Mg2Pd3Zn in P4/mmm, No. 123 | v2-sregTM | density of states within about 0.2 eV of the Fermi level 0.284 states/eV per atom
Mg2Y3Au2AgIn(110) slab in Amm2, No. 38, 3.8 Å film | r²SCAN+D3(BJ)-ATM+SOC | density of states within about 0.2 eV of the Fermi level 0.978 states/eV per atom
Ta2VMo3 in P4/mmm, No. 123 | HISS+SOC | calculated band gap 0.00 eV
MnFePd2PtNi3 in Pmmm | DFT-PBEsol | mean distance from Pd to its 12 nearest neighbours 2.609 Å
wurtsalt ZnZrN2 | r²SCAN+rVV10 | formation energy -1.18 eV/atom
MgNiIn in Pnma, (010) surface, 4.3 Å film | DFT-PBEsol | surface energy 0.99 J/m2
YNi4P2 in P42/mnm, No. 136 | DFT-r2SCAN | density of states within about 0.4 eV of the Fermi level 0.694 states/eV per atom
Hf6VAs2 in P31m, No. 157, Ta on the Hf site (12-fold site), 1 in 18 | OFR2 (remark: doubtful: it includes the strain energy of another functional's geometry) | substitution energy 0.15 eV
La5In3O in Fmmm | DFT-PBEsol | density of states within about 0.4 eV of the Fermi level 1.040 states/eV per atom
Pt2Ni5Ga2(110) slab in C2/m, No. 12, 6.8 Å film | DFT-HSE06 (remark: doubtful: it includes the strain energy of another functional's geometry) | surface energy 2.07 J/m2
Zr2PtAu3 in P4mm, No. 99, Hf on the Zr site (next to 6 Au and 4 Pt), 1 in 8 | WC | density of states within about 0.4 eV of the Fermi level 0.408 states/eV per atom
Rh3Te8 in R-3, No. 148, P on the Te site (4-fold site), 1 in 24 | PET-OMat-S (machine-learned potential) | substitution energy 0.23 eV